A surface O atom (bonded to 2 Zn, and to Zn of the adsorbate; 0.3 Å above the adsorbate-free surface's top heavy atom) beside the adsorbed product of the step O-ZnEt* + OH → O-Zn(OH)* + Et (earlier: ZnEt2 binds at O-H and loses Et as C2H6) on hydroxylated wz-ZnO(0001) (5.6 μ-OH nm⁻²) (surface coverage 0.92 nm⁻²) was studied in r2SCAN+rVV10 (remark: the slab has an unscreened polarization field; the product may have lower forms), where its smallest bonded O–Zn distance equals 1.97 Å, its largest bonded O–Zn distance equals 2.13 Å and its substrate–adsorbate bond distance d(O–Zn) equals 1.82 Å.